First-principles data

With r2SCAN meta-GGA, we obtain for orthorhombic CuZrTiO5 [P212121, no. 19] a highest phonon frequency of 844 cm-1, a highest longitudinal phonon frequency at gamma of 791 cm-1, a mean phonon frequency of 368 cm-1, a Debye temperature of the mean phonon frequency of 707 K, a widest phonon gap of 0 cm-1 and a zero point energy of 68.5 meV/atom.
Calculations on CsLiBr2 [P4/nmm] with r2SCAN+rVV10 yield a highest phonon frequency of 374 cm-1, a highest longitudinal phonon frequency at gamma of 374 cm-1, a mean phonon frequency of 119 cm-1, a Debye temperature of the mean phonon frequency of 229 K, a widest phonon gap of 58 cm-1 and a zero point energy of 22.2 meV/atom.
With r2SCAN meta-GGA, we obtain for YFe6Ga6 [Immm] a highest phonon frequency of 303 cm-1, a mean phonon frequency of 185 cm-1, a Debye temperature of the mean phonon frequency of 356 K, a widest phonon gap of 0 cm-1, a zero point energy of 34.5 meV/atom and an isochoric specific heat at 298 K of 0.358 J/(g K).
With r2SCAN+U, we obtain for monoclinic Ba3Mo2O8 [C2, no. 5] a highest phonon frequency of 836 cm-1, a highest longitudinal phonon frequency at gamma of 836 cm-1, a mean phonon frequency of 286 cm-1, a Debye temperature of the mean phonon frequency of 549 K, a widest phonon gap of 277 cm-1 and a zero point energy of 53.2 meV/atom.
With r2SCAN+U, we obtain for cubic Ba2LaFeO6 [Fm-3m, no. 225] a highest phonon frequency of 679 cm-1, a mean phonon frequency of 275 cm-1, a Debye temperature of the mean phonon frequency of 527 K, a widest phonon gap of 79 cm-1, a zero point energy of 51.1 meV/atom and an isochoric specific heat at 298 K of 0.370 J/(g K).
Calculations on trigonal PbNiIO6 [P312, no. 149] with r2SCAN meta-GGA (remark: may be too low, without LO-TO splitting) yield a highest phonon frequency of 712 cm-1.
With r2SCAN+rVV10, we obtain for rhombohedral K3SbSeS3 [R3c, no. 161] a highest phonon frequency of 382 cm-1, a highest longitudinal phonon frequency at gamma of 382 cm-1, a mean phonon frequency of 154 cm-1, a Debye temperature of the mean phonon frequency of 295 K, a widest phonon gap of 98 cm-1 and a zero point energy of 28.6 meV/atom.
Calculations on Mo2C [P-3m1] with r2SCAN meta-GGA yield a highest phonon frequency of 667 cm-1, a mean phonon frequency of 327 cm-1, a Debye temperature of the mean phonon frequency of 627 K, a widest phonon gap of 241 cm-1, a zero point energy of 60.7 meV/atom and an isochoric specific heat at 298 K of 0.291 J/(g K). Experimentally, MoC0.5 (alloy, β) has a Debye temperature of 492 K (calorimetric, computed per mole of metal atoms, not per mole of all atoms, low-temperature specific heat).